crystal	symmetry	method	result
Hf₂ON₂	I4/mmm, No. 139	DFT (r2SCAN)	slope of the CB edge energy vs. temperature at room temperature in a fixed cell -0.10 meV/K; zero-point shift ΔE_CBM excluding lattice expansion -103 meV; conduction band edge shift at room temperature (fixed lattice) -116 meV
Y3GaO6	Cmc21	DFT (r2SCAN)	temperature derivative of the valence band maximum energy at room temperature without thermal expansion 0.40 meV/K; ZPR_v at fixed lattice constants 306 meV; phonon-induced shift of the valence band top at room temperature in a fixed cell 371 meV
sulvanite Cu₃NbTe₄	-	DFT (r2SCAN)	slope of the CB edge energy vs. temperature at room temperature in a fixed cell -0.14 meV/K; zero-point shift ΔE_CBM excluding lattice expansion -13 meV; conduction band edge shift at room temperature (fixed lattice) -46 meV
rhombohedral BTO	R3m, No. 160	DFT (r2SCAN)	temperature derivative of the valence band maximum energy at room temperature without thermal expansion 0.26 meV/K; ZPR_v at fixed lattice constants 236 meV; phonon-induced shift of the valence band top at room temperature in a fixed cell 276 meV